{"formula": "Li–As pair (neutral atoms, isolated)", "case": "lowest electronic state found, classical scattering by the repulsive part of the potential, by centre-of-mass energy", "xc": "scalar-relativistic Hartree-Fock", "remark": "not checked against measurements", "MTCS at 100 eV [Å²]": 1.73, "MTCS at 300 eV [Å²]": 0.882, "MTCS at 1000 eV [Å²]": 0.346, "MTCS at 3000 eV [Å²]": 0.130}
{"formula": "B–Ca pair (neutral atoms, isolated)", "case": "lowest electronic state found, classical scattering by the repulsive part of the potential, by centre-of-mass energy", "xc": "scalar-relativistic Hartree-Fock", "remark": "not checked against measurements", "MTCS at 100 eV [Å²]": 2.05, "MTCS at 300 eV [Å²]": 1.06, "MTCS at 1000 eV [Å²]": 0.412, "MTCS at 3000 eV [Å²]": 0.156}
{"formula": "an isolated pair of neutral O and Ba atoms", "case": "lowest electronic state found, classical scattering by the repulsive part of the potential, by centre-of-mass energy", "xc": "scalar-relativistic PBE0", "remark": "not checked against measurements", "MTCS at 100 eV [Å²]": 3.09, "MTCS at 300 eV [Å²]": 1.93, "MTCS at 1000 eV [Å²]": 0.936, "MTCS at 3000 eV [Å²]": 0.430}
{"formula": "Sr–Ru pair (neutral atoms, isolated)", "case": "lowest electronic state found, classical scattering by the repulsive part of the potential, by centre-of-mass energy", "xc": "scalar-relativistic CCSD(T)", "remark": "not checked against measurements", "MTCS at 100 eV [Å²]": 4.55, "MTCS at 300 eV [Å²]": 3.01, "MTCS at 1000 eV [Å²]": 1.71, "MTCS at 3000 eV [Å²]": 0.888}
{"formula": "O–Pd pair (neutral atoms, isolated)", "case": "lowest electronic state found, classical scattering by the repulsive part of the potential, by centre-of-mass energy", "xc": "scalar-relativistic ωB97M-V", "remark": "not checked against measurements", "MTCS at 100 eV [Å²]": 2.63, "MTCS at 300 eV [Å²]": 1.59, "MTCS at 1000 eV [Å²]": 0.827, "MTCS at 3000 eV [Å²]": 0.379}
{"formula": "an isolated pair of neutral Cl and W atoms", "case": "lowest electronic state found, classical scattering by the repulsive part of the potential, by centre-of-mass energy", "xc": "scalar-relativistic CCSD(T)", "remark": "not checked against measurements", "MTCS at 100 eV [Å²]": 4.13, "MTCS at 300 eV [Å²]": 2.57, "MTCS at 1000 eV [Å²]": 1.37, "MTCS at 3000 eV [Å²]": 0.705}
{"formula": "S–Cu pair (neutral atoms, isolated)", "case": "lowest electronic state found, classical scattering by the repulsive part of the potential, by centre-of-mass energy", "xc": "scalar-relativistic r2SCAN", "remark": "not checked against measurements", "MTCS at 100 eV [Å²]": 2.91, "MTCS at 300 eV [Å²]": 1.77, "MTCS at 1000 eV [Å²]": 0.938, "MTCS at 3000 eV [Å²]": 0.442}
{"formula": "Au–Pb pair (neutral atoms, isolated)", "case": "lowest electronic state found, classical scattering by the repulsive part of the potential, by centre-of-mass energy", "xc": "scalar-relativistic Hartree-Fock", "remark": "not checked against measurements", "MTCS at 100 eV [Å²]": 6.28, "MTCS at 300 eV [Å²]": 4.19, "MTCS at 1000 eV [Å²]": 2.46, "MTCS at 3000 eV [Å²]": 1.41}